Calculated properties

[CCSD(T)//ωB97X-D3(BJ)] bond scission in a free SiCl3(OSiH3) molecule to form SiCl3 and SiH3O (remark: not checked against measurements): ΔE_diss(0 K) = 5.90 eV
[B2GP-PLYP-D3(BJ)//ωB97X-D3(BJ)] the gas-phase dissociation SbHCl2 → SbHCl + Cl (remark: not checked against measurements): ΔE_diss(0 K) = 3.25 eV
[r²SCAN-D4//ωB97X-D3(BJ)] dissociation of C2H5F into CH2FCH2 and H in the gas phase, parent molecule: fluoroethane (remark: not checked against measurements): ΔE_diss(0 K) = 4.13 eV
[r²SCAN-D4//ωB97X-D3(BJ)] dissociation of SiH2Br into SiHBr and H in the gas phase (remark: not checked against measurements): ΔE_diss(0 K) = 2.73 eV
[PBE0-D3(BJ)//ωB97X-D3(BJ)] the gas-phase dissociation HfCp(OMe)2 → Hf(OMe)2 + Cp (remark: not checked against measurements): ΔE_diss(0 K) = 4.25 eV
[r²SCAN-D4//ωB97X-D3(BJ)] gas-phase dissociation SiH(NHMe) → Si(NHMe) + H (remark: not checked against measurements): ΔE_diss(0 K) = 3.07 eV
[PBE0-D3(BJ)//ωB97X-D3(BJ)] gas-phase dissociation In(tBu)2 → In(tBu) + tBu (remark: not checked against measurements): ΔE_diss(0 K) = 0.65 eV
[PBE0-D3(BJ)//ωB97X-D3(BJ)] gas-phase dissociation SiH2(NEt2) → SiH2 + NEt2 (remark: not checked against measurements): ΔE_diss(0 K) = 3.02 eV
[PBE0-D3(BJ)//ωB97X-D3(BJ)] bond scission in a free MoF4(NH2) molecule to form MoF4 and NH2 (remark: not checked against measurements): ΔE_diss(0 K) = 2.94 eV
[ωB97M-V//ωB97X-D3(BJ)] gas-phase dissociation TiCpMe3 → TiCpMe2 + CH3 (remark: not checked against measurements): ΔE_diss(0 K) = 2.28 eV
[B2GP-PLYP-D3(BJ)//ωB97X-D3(BJ)] gas-phase dissociation tBuNHNH2 → (CH3)2CNHNH2 + CH3, parent molecule: tert-butylhydrazine (remark: not checked against measurements): ΔE_diss(0 K) = 3.33 eV
[r²SCAN-D4//ωB97X-D3(BJ)] gas-phase dissociation GeH2Et2 → GeHEt2 + H (remark: not checked against measurements): ΔE_diss(0 K) = 3.48 eV
[CCSD(T)//ωB97X-D3(BJ)] gas-phase dissociation NHtBu → tBu + NH, parent molecule: tert-butylaminyl radical (remark: not checked against measurements): ΔE_diss(0 K) = 3.30 eV
[B2GP-PLYP-D3(BJ)//ωB97X-D3(BJ)] the gas-phase dissociation CCl3O → COCl2 + Cl, parent molecule: trichloromethoxy radical (remark: not checked against measurements): ΔE_diss(0 K) = -0.82 eV
[r²SCAN-D4//ωB97X-D3(BJ)] gas-phase dissociation SiMe3(dmae) → SiMe2(dmae) + CH3, dmae: 2-dimethylaminoethoxo (remark: not checked against measurements): ΔE_diss(0 K) = 3.59 eV
[PBE0-D3(BJ)//ωB97X-D3(BJ)] gas-phase dissociation Si(SiMe3)F3 → SiF3 + SiMe3 (remark: not checked against measurements): ΔE_diss(0 K) = 3.63 eV